DFT results

Crystal & Case & Functional & Remark & log10 of the surface reaction rate constant relative to the adsorbed state, k in s⁻¹, T = 250 °C \\
\hline
amorphous SiO2 with 4.1 OH/nm² & reaction O-H* + Hf(NEtMe)4 → O-Hf(NEtMe)3* + HNEtMe (Hf(NEtMe)4 = tetrakis(ethylmethylamido)hafnium) at a full inhibitor layer of butylphosphonic acid (bound by BuPO3H2 + OH* → PC4H10O3* + H2O; 3.4 per nm²), supercell area 1.45 nm², p_gas = 10 Pa & transition-state theory on HSE06-D3(BJ)//r²SCAN+rVV10 & not checked against measurements; from a constrained structure, not a true saddle; one patch of a glass that a learned potential made; the slab has a lower form; with estimated vibrations & -47.7 \\